Calculated properties

At the PBE0-D3(BJ)//ωB97X-D3(BJ) level, the gas-phase dissociative ionization e⁻ + P(OH)(OiPr)2 → P(OH)(OiPr)⁺ + OiPr + 2 e⁻ (remark: not checked against measurements) shows a thermochemical reaction threshold ΔE(0 K) of 10.42 eV.
At the PBE0-D3(BJ)//ωB97X-D3(BJ) level, the electron-induced ion-pair dissociation of gaseous Co(CF3)(CO)4 into CO⁺ and Co(CF3)(CO)3⁻ (remark: not checked against measurements; the double hybrid and the other functionals disagree) shows a thermochemical reaction threshold ΔE(0 K) of 13.02 eV.
According to B2GP-PLYP-D3(BJ)//ωB97X-D3(BJ), the gas-phase dissociative ionization e⁻ + SiMe3(hfac) → SiMe3⁺ + hfac + 2 e⁻ (hfac: hexafluoroacetylacetonato) (remark: not checked against measurements) has a thermochemical reaction threshold ΔE(0 K) of 10.92 eV.
At the r2SCAN-D4//ωB97X-D3(BJ) level, the gas-phase dissociative ionization e⁻ + NbF4(NHtBu) → NbF4 + NHtBu⁺ (rearranged) + 2 e⁻ (remark: not checked against measurements) shows a thermochemical reaction threshold ΔE(0 K) of 8.36 eV.
According to ωB97M-V//ωB97X-D3(BJ), the gas-phase ion-pair formation e⁻ + As(iPr)3 → As(iPr)2⁻ + iPr⁺ + e⁻ (remark: not checked against measurements) has a thermochemical reaction threshold ΔE(0 K) of 8.75 eV.
At the r2SCAN-D4//ωB97X-D3(BJ) level, the gas-phase ion-pair formation e⁻ + MoCl5(OSiMe3) → MoCl4(OSiMe3)⁺ + Cl⁻ + e⁻ (remark: not checked against measurements) shows a thermochemical reaction threshold ΔE(0 K) of 6.32 eV.
At the PBE0-D3(BJ)//ωB97X-D3(BJ) level, the gas-phase ion-pair formation e⁻ + Y(NH2)(OEt)2 → Y(OEt)2⁺ + NH2⁻ + e⁻ (remark: not checked against measurements) shows a thermochemical reaction threshold ΔE(0 K) of 8.71 eV.
According to PBE0-D3(BJ)//ωB97X-D3(BJ), the gas-phase dissociative electron attachment e⁻ + ScCl2(NMe2) → ScCl(NMe2) + Cl⁻ (remark: not checked against measurements) has a thermochemical reaction threshold ΔE(0 K) of 1.80 eV.
According to CCSD(T)//ωB97X-D3(BJ), the dissociative attachment of a free electron to FeI(CO)3 (gas phase, products Fe(CO)3⁻ and I) (remark: not checked against measurements; some of this molecule's thresholds have a large triples correction; a ground state's spin is unsure; spin-contaminated) has a thermochemical reaction threshold ΔE(0 K) of 0.80 eV.
At the ωB97M-V//ωB97X-D3(BJ) level, the process GaCl2(NiPr2)(g) + e⁻ → GaCl(NiPr2)(g) + Cl⁺(g) + 2e⁻ (remark: not checked against measurements) shows a thermochemical reaction threshold ΔE(0 K) of 17.35 eV.
At the r2SCAN-D4//ωB97X-D3(BJ) level, the gas-phase dissociative electron attachment e⁻ + GeCpCl3 → GeCpCl2⁻ + Cl (remark: not checked against measurements) shows a thermochemical reaction threshold ΔE(0 K) of 0.47 eV.
At the CCSD(T)//ωB97X-D3(BJ) level, the gas-phase dissociative electron attachment e⁻ + Zr(MeCp)(OMe) → Zr(MeCp)⁻ + OCH3 (remark: not checked against measurements) shows a thermochemical reaction threshold ΔE(0 K) of 4.50 eV.
At the PBE0-D3(BJ)//ωB97X-D3(BJ) level, the gas-phase dissociative electron attachment e⁻ + YCl3(NMe3) → YCl3⁻ + NMe3 (remark: not checked against measurements) shows a thermochemical reaction threshold ΔE(0 K) of 0.18 eV.
At the B2GP-PLYP-D3(BJ)//ωB97X-D3(BJ) level, the gas-phase dissociative ionization e⁻ + Hdmamp → CH3C(CH2)(CH3)OH + NMe2⁺ (rearranged) + 2 e⁻ (parent molecule: 1-dimethylamino-2-methyl-2-propanol) (remark: this method's mean absolute error is over its lab check's limit) shows a thermochemical reaction threshold ΔE(0 K) of 9.02 eV.
At the PBE0-D3(BJ)//ωB97X-D3(BJ) level, the gas-phase ion-pair formation e⁻ + Te(NHMe)(NEtMe) → Te(NEtMe)⁻ + NHMe⁺ (rearranged) + e⁻ (remark: not checked against measurements) shows a thermochemical reaction threshold ΔE(0 K) of 6.42 eV.
According to r2SCAN-D4//ωB97X-D3(BJ), the gas-phase ion-pair formation e⁻ + YCp2H → YCpH⁺ + Cp⁻ + e⁻ (remark: not checked against measurements) has a thermochemical reaction threshold ΔE(0 K) of 8.15 eV.
At the B2GP-PLYP-D3(BJ)//ωB97X-D3(BJ) level, the gas-phase dissociative ionization e⁻ + Fe(cod) → Fe⁺ + cod + 2 e⁻ (cod: 1,5-cyclooctadiene) (remark: not checked against measurements; a ground state's spin is unsure) shows a thermochemical reaction threshold ΔE(0 K) of 8.23 eV.
According to B2GP-PLYP-D3(BJ)//ωB97X-D3(BJ), the gas-phase dissociative electron attachment e⁻ + PtMe3(NH2) → PtMe2(NH2)⁻ + CH3 (remark: not checked against measurements) has a thermochemical reaction threshold ΔE(0 K) of -0.03 eV.
At the CCSD(T)//ωB97X-D3(BJ) level, the gas-phase ion-pair formation e⁻ + Mn(MeCp)(CO) → Mn(CO)⁺ + MeCp⁻ + e⁻ (remark: not checked against measurements; spin-contaminated) shows a thermochemical reaction threshold ΔE(0 K) of 8.20 eV.
According to B2GP-PLYP-D3(BJ)//ωB97X-D3(BJ), the gas-phase ion-pair formation e⁻ + Fe(CO)3(PF3) → Fe(CO)2(PF3)⁻ + CO⁺ + e⁻ (remark: not checked against measurements; the double hybrid and the other functionals disagree; a ground state's spin is unsure; spin-contaminated; an electronic state is unsure) has a thermochemical reaction threshold ΔE(0 K) of 15.66 eV.
According to CCSD(T)//ωB97X-D3(BJ), the gas-phase dissociative ionization e⁻ + TiF3(NMe2) → TiF2(NMe2)⁺ + F + 2 e⁻ (remark: not checked against measurements; some of this molecule's thresholds have a large triples correction) has a thermochemical reaction threshold ΔE(0 K) of 13.35 eV.
At the r2SCAN-D4//ωB97X-D3(BJ) level, the gas-phase ion-pair formation e⁻ + Zr(NHMe)(NMe2)3 → Zr(NMe2)3⁺ + NHMe⁻ + e⁻ (remark: not checked against measurements) shows a thermochemical reaction threshold ΔE(0 K) of 8.61 eV.
According to r2SCAN-D4//ωB97X-D3(BJ), the gas-phase dissociative electron attachment e⁻ + LaCp2Br → LaCp2⁻ + Br (remark: not checked against measurements; a ground state's spin is unsure) has a thermochemical reaction threshold ΔE(0 K) of 4.20 eV.
At the B2GP-PLYP-D3(BJ)//ωB97X-D3(BJ) level, the gas-phase electron-impact dissociative ionization e + WF5(NiPr2) → WF4(NiPr2)⁺ + F + 2e (remark: not checked against measurements) shows a thermochemical reaction threshold ΔE(0 K) of 11.67 eV.
According to ωB97M-V//ωB97X-D3(BJ), the gas-phase dissociative ionization e⁻ + LaCl2(SMe) → LaCl2 + SMe⁺ (rearranged) + 2 e⁻ (remark: not checked against measurements) has a thermochemical reaction threshold ΔE(0 K) of 11.65 eV.
According to CCSD(T)//ωB97X-D3(BJ), the gas-phase dissociative electron attachment e⁻ + ZnMe(NC4H8) → ZnMe⁻ + NC4H8 (ligand: pyrrolidino) (remark: not checked against measurements) has a thermochemical reaction threshold ΔE(0 K) of 2.33 eV.
According to B2GP-PLYP-D3(BJ)//ωB97X-D3(BJ), the gas-phase dissociative ionization e⁻ + PH(NEt2)2 → P(NEt2)2⁺ + H + 2 e⁻ (remark: not checked against measurements) has a thermochemical reaction threshold ΔE(0 K) of 8.26 eV.
At the B2GP-PLYP-D3(BJ)//ωB97X-D3(BJ) level, the gas-phase dissociative electron attachment e⁻ + WOCl4(py) → WOCl3(py)⁻ + Cl (py: pyridine) (remark: not checked against measurements) shows a thermochemical reaction threshold ΔE(0 K) of 0.65 eV.
At the CCSD(T)//ωB97X-D3(BJ) level, the gas-phase dissociative ionization e⁻ + AlMe2(OtBu) → AlMe2⁺ + OtBu + 2 e⁻ (remark: not checked against measurements) shows a thermochemical reaction threshold ΔE(0 K) of 11.36 eV.
At the PBE0-D3(BJ)//ωB97X-D3(BJ) level, the gas-phase dissociative electron attachment e⁻ + CoH(cod) → Co(cod)⁻ + H (cod: 1,5-cyclooctadiene) (remark: not checked against measurements; a ground state's spin is unsure) shows a thermochemical reaction threshold ΔE(0 K) of 2.46 eV.
According to CCSD(T)//ωB97X-D3(BJ), the gas-phase ion-pair formation e⁻ + BCl(NMe2)2 → B(NMe2)2⁺ + Cl⁻ + e⁻ (remark: not checked against measurements) has a thermochemical reaction threshold ΔE(0 K) of 6.61 eV.
According to r2SCAN-D4//ωB97X-D3(BJ), the gas-phase dissociative ionization e⁻ + GaMe(SMe) → GaMe + SMe⁺ (rearranged) + 2 e⁻ (remark: not checked against measurements) has a thermochemical reaction threshold ΔE(0 K) of 9.97 eV.